Calculated properties

According to DFT (PBEsol), rocksalt zinc(II) oxide [Fm-3m] has an E − E_WZ of 110.2 meV/atom.

At the r²SCAN+D4 level, cadmium(II) sulfide (CdS) [P6_3/mmc] shows an E − E_WZ of 108.5 meV/atom.

At the Stillinger-Weber (force field) level, cadmium telluride (CdTe) shows an E − E_WZ of -0.01 meV/atom.

At the MACE-MPA-0 (machine-learned potential) level, cadmium selenide (CdSe) [P6_3/mmc] shows an E − E_WZ of 185.6 meV/atom.

At the PET-MAD-S 1.6 (machine-learned potential) level, zinc-blende BP [F-43m] shows an E − E_WZ of -24.69 meV/atom.